First-principles data

AlN:Mg,Ta (33.3 and 16.7 cat%, respectively), layered hexagonal structure with the layers fixed flat, cell and ions relaxed to zero stress, single Al24Mg16Ta8N48 SQS cell
functional: HSE06 on r2SCAN+rVV10 geometries
remark: not checked against measurements
ΔE_VBM with respect to the wurtzite phase (aligned at anion sites): -0.11 eV
conduction-band offset relative to the wurtzite phase, aligned at the anions: -0.45 eV

isolated Ba⁰–Os⁰ atom pair, lowest-energy state found, with respect to the isolated atoms
functional: scalar-relativistic PBE0
remark: not checked against measurements; lacks spin-orbit coupling, which matters here
energy relative to the separated atoms at R = 2 Å: -0.589 eV
energy relative to the separated atoms at R = 2.2 Å: -2.093 eV

a-In-Ga-O (cation ratio In:Ga = 1:2), 12 O atoms (those within 4 Å of the defect) at an O vacancy holding one H (charge +1; as H on metal; the missing O was bonded to 4 In; nearest metals In at 2.1 Å, In at 2.2 Å, In at 2.3 Å, Ga at 3.3 Å and In at 3.6 Å)
functional: r2SCAN
remark: not checked against measurements; a learned potential made the glass; without the cell's charged background, about 0.2 eV higher per unit of positive charge
mean initial-state ΔE_B(O 1s) relative to the same atoms with no defect: 0.06 eV

amorphous HfO2, reaction Hf-O + HCl → Hf-Cl + H-O of one molecule with one Hf-O bond, at one 1.92 Å bond picked for a low transition state and for a low product, with the attacked Hf bonded to 7 O, and the leaving O to 2 Hf at an angle of 113° to the bond
functional: PBE0-D3(BJ) on r2SCAN+rVV10 geometries
remark: the same calculation in r2SCAN+rVV10 missed its lab check on reaction energies; a learned potential made the glass; other bonds change too; the search is unsure in glasses with a metal; the molecule falls apart with no barrier; the attacked bond doesn't fully break
reaction energy relative to the gas-phase molecule and the pristine glass (negative = exothermic): -0.74 eV

Co solute at the (10-12)[1-210] STGB in hcp Ru, sitting substitutionally on Ru positions, solute excess counted as 2.92 solute atoms per nm²
functional: LDA + Landauer transport
remark: the same calculation in r2SCAN missed its lab check on pure metals' clean boundaries; what a magnetic solute adds depends strongly on the functional; the functionals differ on the solute's moment; may not be converged; its magnetic state is unsure
solute-induced increase in specific grain boundary resistance: -0.045 fΩ m²
specific resistance (resistance × area): 0.494 fΩ m²
average reflection probability R: 46.2 %
Landauer conductance divided by cross-sectional area: 0.9344 ×10¹⁵ S/m²

a shorted capacitor of polar (Pca21) Hf0.5Zr0.5O2 (001) between W(110) electrodes, 8 cation planes thick, ordered alloy, bcc W strained to fit the film, abrupt single-domain model, polarization counted from cubic fluorite, with Y in place of all the outermost cations and 1/2 O removed for each outermost cation at its top interface, polarized away from the top interface, planes counted from the interface that the polarization points away from
functional: r2SCAN+rVV10
remark: not checked against measurements
cation ⟨q_Bader⟩ in cation layer 1: 2.11 e
cation ⟨q_Bader⟩ in cation layer 2: 2.65 e
cation ⟨q_Bader⟩ in cation layer 3: 2.67 e
cation ⟨q_Bader⟩ in cation layer 4: 2.67 e
cation ⟨q_Bader⟩ in cation layer 5: 2.67 e
cation ⟨q_Bader⟩ in cation layer 6: 2.67 e

methylated a-SiO2 (SiOCH model) with 2.8 Si-CH3 and 1.4 OH per nm², WCl5 adsorbed, surface cell area 1.45 nm², p = 10 Pa
functional: transition-state theory on optB88-vdW//r2SCAN+rVV10
remark: not checked against measurements; one patch of a glass that a learned potential made; the slab may have a lower form
log10 of the equilibrium fractional coverage by the intact molecule at 250 °C, ignoring reactions: -5.4

3C-SiC crystal (F-43m) with 1.8×10²¹ nitrogen atoms per cubic centimeter incorporated on 3.7% of its carbon sites, non-SOC calculation, ordered array of neutral impurities, host at its undoped r2SCAN lattice constants
functional: LAK on r2SCAN geometries
remark: the same calculation in HSE06 missed its lab check
calculated bandgap shift of the undoped host with the same number of added electrons and a uniform compensating background: -0.060 eV
optical effective mass m*_opt of the dopant-free host with as many extra electrons and a uniform neutralizing background: 0.385 mₑ
unscreened ω_p of the jellium-compensated pristine host at equal electron concentration: 2.53 eV